Compound, Space group, System, experimental value, Functional, Remark, Result
Pb6CdS7, I4/mmm, -, -, DFT-HSE06, -, density 7.196 g/cm³; mean distance to the nearest neighbour 2.754 Å; lattice constant a 4.198 Å; lattice constant c 41.38 Å; mean distance from the S site to its 6 nearest neighbours 2.965 Å
2H-tungsten disulfide, -, under uniaxial strain of +1% in the [11-20] direction, -, r2SCAN+D3(BJ), -, "energy relative to the unstrained cell 1.277 meV/atom; uniaxial stress, positive in tension 2.335 GPa"
Sr6SnSiNF, F-43m, -, -, DFT-PBEsol, -, shear modulus (Hill average) 33.89 GPa; Young's modulus (Hill average) 80.26 GPa; elastic constant C11 88.44 GPa; elastic constant C12 19.31 GPa; elastic constant C44 33.45 GPa; Poisson's ratio (Hill average) 0.184
aluminum monoxycarbide, P-4m2, +1% isotropic strain within the (001) plane, -, TM, -, theoretical smallest direct gap 1.503 eV
LaAg2InO4, P-3m1, -, -, r2SCAN+D3(BJ)-ATM, -, theoretical smallest direct gap 1.694 eV
Rb2HfCl4Br2, I4/m, -, -, DFT-PBEsol, -, lowest optical phonon at the zone centre (negative if imaginary) 31.30 cm⁻¹; mean electronic relative permittivity 3.100; long-wavelength refractive index (mean over directions) 1.761; birefringence (extraordinary less ordinary index) 0.047
NaLiTeO4, I-4, under uniaxial strain of +2.4% in the [110] direction, -, DFT-r2SCAN, without LO-TO splitting, highest zone-center phonon frequency 795 cm-1
WC-type hafnium monosulfide, P-6m2, +1.2% isotropic strain within the (11-20) plane, -, DFT-PBEsol, -, "density of states within about 0.2 eV of the Fermi level 0.061 states/eV per atom; energy relative to the unstrained cell 4.354 meV/atom; mean in-plane stress, positive in tension 3.566 GPa"
germanium disulfide, Pa-3, -, -, optB88-vdW, doubtful: it includes the strain energy of another functional's geometry, energy relative to the I-42d structure 345.2 meV/atom
kotulskite (PdTe), P63/mmc, +1.2% uniaxial strain along [1-100], -, DFT-r2SCAN, -, lowest optical phonon at the zone centre (negative if imaginary) 67.37 cm⁻¹
Au2SbAsS4, P1, -1% isotropic strain within the (010) plane, -, HSEsol, -, theoretical band gap 1.65 eV
Cd4ZnS4Se, R3m, -, -, DFT-r2SCAN, -, lattice constant a 4.122 Å; lattice constant c 50.63 Å; density 4.828 g/cm³; mean distance to the nearest neighbour 2.492 Å; shortest distance from Zn to its first shell of neighbours 2.328 Å; longest distance from Zn to its first shell of neighbours 2.499 Å
Mo5W, P4/mmm, -, -, DFT-PBEsol, -, resistivity from phonons at 300 K (in the basal plane) 5.819 μΩ cm; resistivity from phonons at 300 K (along c) 6.180 μΩ cm; electron-phonon coupling constant λ 0.404; electrons' mean free path at 300 K 12.32 nm
germanium monosulfide, P3m1, -, GeS (amorphous): density = 3.31 g/cm³ (freshly precipitated powder), rVV10, -, lattice constant a 3.602 Å; lattice constant c 4.294 Å; density 3.602 g/cm³; mean distance to the nearest neighbour 2.483 Å
Sn2TaSb3O12, P1, -, -, DFT-HSE06, -, formation energy -1.62 eV/atom
MnFe2Al3, Cmmm, -, -, DFT-HSE06, "doubtful: the cells may be in different spin or electronic states, so their differences needn't come from the stated change", net magnetic moment 0.04 μB/atom
CdAl4Sb4Te, R3m, -, -, PET-OMAD-S (machine-learned potential), -, shear modulus (Hill average) 26.30 GPa; Young's modulus (Hill average) 67.07 GPa; elastic constant C11 89.64 GPa; elastic constant C12 31.52 GPa; elastic constant C13 27.55 GPa; elastic constant C33 94.86 GPa
Eu4Sb2O, I4/mmm, -, -, DFT-r2SCAN, -, theoretical band gap 0.00 eV
Hf2CSe, P6_3/mmc, -, -, SCAN+rVV10, doubtful: it includes the strain energy of another functional's geometry, formation energy -1.31 eV/atom
Mn3SnAs, P-4m2, -, -, DFT-r2SCAN, doubtful: the cell is unstable against strain in DFT, shear modulus (Hill average) 6.49 GPa; Young's modulus (Hill average) 18.77 GPa; elastic constant C11 87.63 GPa; elastic constant C12 50.51 GPa; elastic constant C13 44.27 GPa; elastic constant C33 68.56 GPa
AuCu4InSn2, Pmm2, -, -, PET-OMAD-S (machine-learned potential), -, volume 17.7 Å³/atom
AgAuCuPSe4, I-4, -, -, DFT-r2SCAN, -, density 6.417 g/cm³; mean distance to the nearest neighbour 2.374 Å; lattice constant a 5.909 Å; lattice constant c 10.60 Å; mean distance from Ag to its 4 nearest neighbours 2.684 Å; mean distance from Au to its 4 nearest neighbours 2.593 Å
Mg4CuSi, I422, -, -, PET-OMat-S (machine-learned potential), -, volume 18.7 Å³/atom
B5N4Sb, I-4, -, -, GFN1-xTB (tight binding), -, mean electron effective mass 1.87 m_e